Simulation summary

compound & system & functional & remark & effective correlation energy U (charge +1) [eV] \\
\hline
Si on C's site near the interface of nitrided SiO2 on 4H-SiC(11-20) & 2.1 Å into the 4H-SiC from interface 2, at a site bonded to 4 Si & r2SCAN meta-GGA & one site in one model; the same calculation in HSE06 missed its lab check & 0.52 \\